First-principles data

When Co2MgAl in No. 139 is calculated with GGA-PBEsol, the Debye characteristic temperature from elastic data is 587.3 K. When Ga3Al2N3SbAs in No. 8 is calculated with PET-OMat-S (machine-learned potential), the Debye characteristic temperature from elastic data is 406.2 K. We ran GGA-PBEsol on TaMoN2 in No. 164 and found that its Debye characteristic temperature from elastic data is 654.9 K. We ran r²SCAN on Pt3ZnPb2 in No. 63 and found that its Debye characteristic temperature from elastic data is 180.6 K.